Simulation summary

crystal; space group; system; theory; remark; result
an extra Pb atom in amorphous SiO2; -; mean over cells' lowest sites; r2SCAN; "not checked against measurements; a learned potential made the glass"; "trap level E_t − E_v (+2/+1) 2.60 eV; trap level E_t − E_v (+1/0) 4.02 eV"
conversion of surface-bound MoOCl4 and AlH3 into surface-bound AlH3Cl and MoOCl3 on Mo(110); -; -; optB88-vdW//rev-vdW-DF2; "this method puts whole depositions too far uphill; a bond is so stretched that an adsorbate may be little more than its pieces"; energy change of the surface reaction, each species adsorbed on its own -0.56 eV
bixbyite In2O3; Ia-3; Cr on In's site, on the In site with 6 O neighbours at a mean 2.19 Å, net spin 2 μB at charge +1 and 3 μB at charge 0, in a metastable form at charge 0; HSE06 + one-dimensional multiphonon theory; "other routes probably dominate; such values missed their lab check badly, and real capture can be far faster"; "direct NMP electron capture cross section, 300 K, charge state +1 3.8e-17 cm²; direct NMP electron capture cross section, 150 K, charge state +1 8.5e-17 cm²; direct NMP electron capture cross section, 450 K, charge state +1 2.2e-17 cm²; electron capture coefficient C_n at 300 K by direct multiphonon capture, initial charge state +1 9.5e-10 cm³/s; apparent activation energy for thermally activated electron capture, from σ_n(T) near 300 K, capture at charge +1 -0.03 eV"
chlorinated monoclinic HfO2(-111), with 9.2 Cl per nm²; -; ligand transfer Cl* + HCOOH → HCOO* + HCl, which hands HCOO to a top Hf atom (originally bonded to 4 O and 3 Cl), 1.31 nm² cell; transition-state theory on rev-vdW-DF2//r²SCAN+rVV10; "r2SCAN+rVV10 missed its lab check on barriers; a lower path may exist; includes the strain of a crowded layer"; "base-10 logarithm of the forward rate per unoccupied site in s⁻¹, from the gas at 1 Torr, 150 °C -7.2; base-10 logarithm of the forward rate per unoccupied site in s⁻¹, from the gas at 1 Torr, 250 °C -5.7; base-10 logarithm of the forward rate per unoccupied site in s⁻¹, from the gas at 1 Torr, 350 °C -4.6; log10 k (k in s⁻¹) at 150 °C, starting from the adsorbed state 1.0; log10 k (k in s⁻¹) at 250 °C, starting from the adsorbed state 3.3; log10 k (k in s⁻¹) at 350 °C, starting from the adsorbed state 4.8"
Ti; P63/mmc; aluminum atoms randomly occupying titanium lattice sites, N_defects/N_sites = 12.0/100; PBEsol; -; "typical Al–Al nearest-neighbor distance 2.83 Å; typical d_NN(Al→Ti) 2.79 Å; typical Ti–Ti nearest-neighbor distance 2.80 Å"
reaction Si(CH3)(N(C(CH3)(NCH(CH3)2))(CH(CH3)2))* → SiN(C(CH3)(NCH(CH3)2))(CH(CH3)2)* + CH3* on Cu(111); -; -; RPBE//rev-vdW-DF2; -; activation energy from the adsorbed reactant 1.23 eV
Ru; P63/mmc; free-standing wire, 0.94 nm across and running along [10-10],, 24 atoms/cell; PBEsol on rescaled r²SCAN geometries; this method missed its lab check on elements' work functions; work function 4.46 eV
C vacancy near the interface of SiO2 on 4H-SiC(11-20); -; 0.8 Å into the 4H-SiC from interface 2, at a site bonded to 1 O + 3 Si; TASK; "one site in one model; a metastable level in HSE06; the defect moves or rebonds away from this site; the same calculation in HSE06 missed its lab check"; Fermi level above the 4H-SiC VBM at which charge states +2 and +1 have equal formation energy 1.94 eV
amorphous oxide with a metal composition of In:Ga:Zn = 10:1:1; -; "Zn atom (with a share of the trapped electrons; neighbours O at 1.91 and 1.93 Å; nearest metal In at 2.57 Å; 4.62 Å from the defect) at interstitial H (charge -1; as a hydroxyl; nearest metals In at 2.6 Å, Ga at 2.6 Å, Ga at 2.8 Å, In at 2.8 Å and In at 3.1 Å)"; r2SCAN; "such values missed their lab check; a learned potential made the glass; it may ionize in a larger cell; metals trap two of the electrons, and in HSE06 such forms are almost never as stable as charge +1; includes a lasting rearrangement of the glass"; "QCC C_Q for Zn-67 43.9 MHz; quadrupole asymmetry parameter η 0.37"
alpha-GaN; -; B_Ga-N_i pair, charge +2, spin 1/2, about Cs symmetry, nucleus: N with 2 N at 1.39 Å and 1 B at 1.45 Å, part of the defect and with the most spin; HSE06; -; "nitrogen-14 hyperfine interaction tensor eigenvalue closest to zero 4.31 MHz; nitrogen-14 hyperfine interaction tensor eigenvalue with the middle absolute value 4.48 MHz; A(¹⁴N) principal value (largest in magnitude) 105 MHz; core spin-polarisation contribution to the ¹⁴N Fermi contact term -34.1 MHz"
adatom of O on free-standing puckered monolayer SnSe; -; -; r²SCAN+rVV10; "the same atoms are lower as another defect; one charge is never the lowest in HSE06 (negative U); such values missed their lab check"; "trap level E_t − E_v (0/−1) 1.06 eV; trap depth E_c − E_t (0/−1) 0.33 eV; charge-state transition energy E(0/-1) on the absolute vacuum scale -3.60 eV"
C on B's site beside a vacancy of N in free-standing monolayer h-BN; -; -; HSE06; "the conduction band edge is a weakly bound state; an unsure charge correction; such values missed their lab check"; trap depth E_c − E_t (−1/−2) -0.51 eV
TiO2 in the rutile structure with Al on 2 of the Ti sites and 1 O site left vacant in 16 formula units; -; epitaxial (101) film at a biaxial strain of +2%, most stable of the arrangements tested, P1 structure, in the ideal rutile frame; LDA; "the same calculation in PBEsol on the r2SCAN+rVV10 structure missed its lab check; the rutile cell can't hold a distortion that may lower it; for one orientation of the dopants"; "electronic dielectric constant along a 6.09; clamped-ion permittivity along the b axis 6.14; electronic (ion-clamped) permittivity along c 7.61"
a-SiO2 with an OH site density of 4.1 sites/nm²; -; "reaction Ru(tmm)(CO)3 → Ru(tmm)(CO)2* + CO (Ru(tmm)(CO)3 = tricarbonyl(trimethylenemethane)ruthenium) at a full inhibitor layer of tris(dimethylamino)(methyl)silane (bound by SiMe(NMe2)3 + H* → SiC5H15N2* + C2H7N; 1.4 per nm²), less one molecule per cell,, supercell area 1.45 nm², p_gas = 10 Pa"; transition-state theory on HSE06-D3(BJ)//r²SCAN+rVV10; "not checked against measurements; an unconfirmed saddle; one patch of a glass that a learned potential made; the slab has a lower form; with estimated vibrations"; common logarithm of the forward reaction rate coefficient (per second, from the adsorbed state) at 250 °C -5.9
a-MoO3 surface (4.1 OH nm⁻²) representing the native oxide of molybdenum; -; "MoO2Cl2 adsorbed on a full inhibitor layer of butanethiol (bound by BuSH + OH* → C4H9S* + H2O; 4.1 per nm²), supercell area 1.46 nm², p_gas = 10 Pa"; transition-state theory on HSE06-D3(BJ)//r²SCAN+rVV10; "not checked against measurements; one patch of a glass that a learned potential made; with estimated vibrations"; log10 of the equilibrium site occupancy (fraction of sites) by the intact molecule at 400 °C, neglecting reactions -7.9
monolayer of GaSe atop a polar Ga2Se3 monolayer isostructural with α-In2Se3; -; 1×1/1×1 stack, matching strain applied to the polar layer, its 6-fold side facing GaSe and its polarization P pointing away; HSE06 on r²SCAN+rVV10 geometries; not checked against measurements; "energy of the GaSe valence-band top with respect to the polar layer's valence-band top 0.352 eV; E_V − E_vac for GaSe (E_vac taken beneath the polar layer) -4.883 eV; ΔE_C (GaSe − polar layer) 1.320 eV; energy of the GaSe conduction band bottom minus the vacuum energy under the polar layer -2.006 eV"